Simulation summary

reduced-density amorphous InGaZnO4 (ρ = 5.24 g cm⁻³), Ga atom (bonded to 4 O; 3.85 Å from the defect) at an O vacancy (charge +2; the missing O was bonded to 2 In and 2 Zn; nearest metals In at 2.0 Å, Zn at 2.2 Å, Zn at 2.3 Å, Ga at 3.4 Å and Ga at 3.8 Å)
functional: HSE06 on r2SCAN geometries
remark: such values missed their lab check; a learned potential made the glass; includes a lasting rearrangement of the glass
quadrupole coupling C_Q of ⁷¹Ga: 23.3 MHz